First-principles data

crystal & system & theory & remark & (c − c₀)/c₀ expected on cell optimisation [%] & lattice strain perpendicular to the c axis upon cell relaxation [%] & ratio of linear lattice strain to dopant concentration, ε/N [Å3] & calculated Eg(strained) − Eg(unstrained) for the dopant-induced lattice strain alone [eV] \\
\hline
2H-phase MoSe2 (P63/mmc) with 4.17% Ru-for-Mo substitution (dopant concentration 6.7×10²⁰ cm⁻³) & bulk layered crystal, periodic array of neutral dopants, at the undoped r2SCAN+rVV10 lattice, site symmetry mm2 & r²SCAN+rVV10 & not checked against measurements; another form is close in energy, and other methods may prefer it & -0.108 & 0.084 & 0.29 & -0.007 \\